Computed values

Within r²SCAN, Ag2Ir3O9 in #197 (remark: the magnetic order is undecided) is found to have a magnetic moment per atom of 0.0 μ_B/atom.
Within r²SCAN, Ti10Bi3O5 in #12 is found to have a magnetic moment per atom of 0.0 μ_B/atom.
K3SrCaY3Mn4O16 in P-1 was studied in r²SCAN (remark: the magnetic order is undecided), where its magnetic moment per atom equals 0.4 μ_B/atom.
tetragonal SrTiO3 in I4/mcm was studied in HSEsol, where its magnetic moment per atom equals 0.0 μ_B/atom.
LiSm2FeO6 in P21/c was studied in r2SCAN+U (remark: 4f moments left out), where its magnetic moment per atom equals 0.0 μ_B/atom.
CsYSc2Te4 in #166 was studied in r²SCAN, where its magnetic moment per atom equals 0.0 μ_B/atom.
Within r2SCAN+U, Mg5NiO6 in #38 is found to have a magnetic moment per atom of 0.0 μ_B/atom.
Within r2SCAN+rVV10, Al2Te2S in #164 is found to have a magnetic moment per atom of 0.0 μ_B/atom.
Within r2SCAN+rVV10, MgBeF4 in #63 is found to have a magnetic moment per atom of 0.0 μ_B/atom.
Within GGA-PBEsol, Ba2LaIn4B4N4 in P-6m2 is found to have a magnetic moment per atom of 0.0 μ_B/atom.
Within GGA-PBEsol, SmThGe2 in Cmcm (remark: 4f moments left out) is found to have a magnetic moment per atom of 0.0 μ_B/atom.
Ta5Zn in #65 was studied in r²SCAN, where its magnetic moment per atom equals 0.0 μ_B/atom.